At the GGA-PBEsol level, AgScO2 (space group P63/mmc, no. 194) (-1% biaxial strain in the (0001) plane) shows a lattice strain Δd/d_0 of the (0001) planes of 0.514 %.
According to r²SCAN+D3(BJ), PtTiS3Se (space group P3m1, no. 156) (-0.8% biaxial strain in the (0001) plane) has a lattice strain Δd/d_0 of the (0001) planes of 0.828 %.
According to rev-vdW-DF2, MoSeTe (space group R3m, no. 160) (+3% biaxial strain in the (0001) plane) has a lattice strain Δd/d_0 of the (0001) planes of -2.070 %.
According to r²SCAN, 4H-Ag (space group P63/mmc) (-1% biaxial strain in the (0001) plane) has a lattice strain Δd/d_0 of the (0001) planes of 0.815 %.
At the r²SCAN level, hexagonal Pd2Ge (-3% biaxial strain in the (0001) plane) shows a lattice strain Δd/d_0 of the (0001) planes of 5.194 %.
According to r²SCAN, Sr2AsCl (space group R-3m, no. 166) (+1% biaxial strain in the (0001) plane) has a lattice strain Δd/d_0 of the (0001) planes of -0.913 %.
According to r²SCAN, W2N (space group P63/mmc, no. 194) (+0.8% biaxial strain in the (0001) plane) has a lattice strain Δd/d_0 of the (0001) planes of -0.464 %.
According to r²SCAN, Al6N5P (space group P31m, no. 157) (-2.4% biaxial strain in the (0001) plane) has a lattice strain Δd/d_0 of the (0001) planes of 1.268 %.